trigonal ordered Mg0.5Hg0.5Te (space group P3m1) by PET-MAD-S 1.6 (machine-learned potential) → energy of formation -0.65 eV/atom
tetragonal In5Cd (space group P4/mmm) by LDA → energy of formation 0.01 eV/atom
tetragonal NbYO4 (space group I41/amd) by r²SCAN → energy of formation -3.40 eV/atom
Ti2NbCo6Ga3 (space group Immm) by GGA-PBEsol → energy of formation -0.49 eV/atom
cubic RuRh (space group Pm-3m) by r²SCAN → energy of formation 0.49 eV/atom
trigonal NbWC (space group P-3m1) by r²SCAN → energy of formation -0.34 eV/atom
rhombohedral ZnFeLa2O6 (space group R-3) by r²SCAN (remark: doubtful) → energy of formation -2.68 eV/atom
trigonal Na3BrF2 (space group P-3m1) by LDA → energy of formation -2.51 eV/atom